{"formula": "aqueous [RuF2(H2O)4]⁺", "case": "octahedral, doublet", "xc": "ωB97M-V/SMD//B3LYP-D4 with no outer waters", "Wiberg bond order of the Ru–F bond": 0.52, "lowest Ru–OH2 Wiberg bond index": 0.32, "highest Wiberg bond index (WBI) between Ru and a coordinated water molecule": 0.33}
{"formula": "neutral complex [RuF(OH)₃(H₂O)₂] in water", "case": "octahedral, spin multiplicity 3", "xc": "ωB97M-V/SMD//B3LYP-D4 with no outer waters", "Wiberg bond order of the Ru–F bond": 0.46, "minimum Ru–OH Wiberg bond order": 0.71, "maximum ruthenium–hydroxide bond order (Wiberg)": 0.74, "lowest Ru–OH2 Wiberg bond index": 0.24, "highest Wiberg bond index (WBI) between Ru and a coordinated water molecule": 0.25}